DFT results

InAlSe2 [R-3m] by PBEsol -> ΔHf -0.60 eV/atom
IrAgCuAl5 [P3m1] by r2SCAN -> computed electronic band gap 0.00 eV
In3Al2P3As2 [Cm] by HSE06 -> computed smallest valence-to-conduction band gap at the same k-point 1.832 eV, median ħω of optical transitions 4.896 eV
CHN5O3 [Cc] by r2SCAN (remark: doubtful) -> hole effective mass (harmonic mean over directions) 4.296 mₑ
C18H14O2Se2 [P-1], on the lattice of C18H14O2S2 by rVV10 -> hole effective mass (harmonic mean over directions) 1.373 mₑ
TaAg [P4/mmm] by HSE12s -> volume per atom 17.5 Å3/atom
In2Ga4AlP7 [R3m], pressurized to 3 GPa by HSE06 -> computed smallest valence-to-conduction band gap at the same k-point 2.219 eV
Nb6WPd [I4/mmm] by r2SCAN -> unit-cell edge length a 4.606 Å, c 13.08 Å, ρ 10.14 g/cm³, mean NN distance 2.809 Å
BeMg3S2Te2 [R3m] by SG4 -> computed electronic band gap 1.34 eV
Cr4Al11 [P-1], pressurized to 4 GPa by SOGGA (remark: doubtful: the cells may differ in a second way, such as a distortion that only some of them made, so their differences needn't come from the stated change) -> magnetization M 0.00 μ_B/atom
Mg2ZnHg9S6Te6 [Cm] by PET-OMAD-S (machine-learned potential) -> bulk elastic modulus 46 GPa
Pd4AuAgSn4 [Pm] by r2SCAN -> Ag-site bond length averaged over the 11 nearest neighbours 2.974 Å
In2Ga2AsSb3 [R-3m], uniaxially strained by -0.75% along [0001] by r2SCAN (remark: doubtful) -> DOS within ~0.2 eV of EF 0.556 states/eV per atom
MoReSe4, 2D slab, uniaxial strain εxx = +1%, x ∥ shortest lattice vector by r2SCAN -> DOS within ~0.2 eV of EF 0.544 states/eV per atom, ΔE vs. the undeformed cell 0.675 meV atom⁻¹, uniaxial stress (tension positive) 0.598 N/m
Hf5C4Se [R-3m] by SevenNet-0 (machine-learned potential) -> volume per atom 13.8 Å3/atom
Bi4Sn3O12 [I4/mmm] by MACE-MPA-0+D3(BJ) (machine-learned potential) -> lowest zone-centre optic mode frequency (negative when imaginary) -136.2 cm^-1
Ag3AuCd2O8 [P-1] by HSE06 -> volume per atom 12.5 Å3/atom
Ti2PtAl3 [P6_3/mmc], +3% equibiaxial strain in (0001) by PBEsol+SOC -> DOS within ~0.4 eV of EF 0.912 states/eV per atom, largest atomic spin magnetic moment 0.424 Bohr magnetons, maximum absolute site-resolved orbital moment m_orb 0.005 Bohr magnetons
SrCu3InSe4 [Ama2] by SevenNet-l3i5 (machine-learned potential) -> Hill shear modulus 15.47 GPa, Hill Young's modulus EH 41.87 GPa, ν_VRH 0.353, vL (polycrystal) 3.506 km s⁻¹, aggregate shear-wave velocity VS 1.670 km s⁻¹, elastic-constant Debye temperature TD 195.0 K
Rb3MnO4 [I-42m], pressurized to 2 GPa by PBEsol+SOC -> magnetization M 0.25 μ_B/atom
Al6N4PAs [P3m1] by SevenNet-0 (machine-learned potential) (remark: doubtful: it relaxed to a cell whose proportions differ from the given one's by over 8%) -> bulk elastic modulus 125 GPa
C40H60N2O6 [P-1], at 1 GPa by PET-OMAD-S+D3(BJ) (machine-learned potential) -> lowest zone-centre optic mode frequency (negative when imaginary) 49.29 cm^-1
Be4HgTe5 [I-4m2] by PET-OMat-S+D3(BJ) (machine-learned potential) -> bulk elastic modulus 57 GPa
C34H16 [P2_1/c] by r2SCAN+D3(BJ) -> effective mass of electrons 1.29 mₑ